Computed values

Crystal & Symmetry & Method & Remark & Formation energy from the elements [eV/atom] \\
\hline
LaCoBN & P4/nmm & MACE-MPA-0 (machine-learned potential) & - & -1.0 \\
Cu2CoSiSe2Te2 & C2 & r²SCAN+rVV10 & not the ground state & -0.2 \\
Lu$_{2}$CrO$_{6}$ & I$\bar{4}$2m, #121 & hybrid DFT (HSE06) & - & -2.7 \\
ordered BaZnSi$_{0.5}$Ge$_{0.5}$ & P$\bar{6}$m2, #187 & PBEsol+D3 & - & -0.4 \\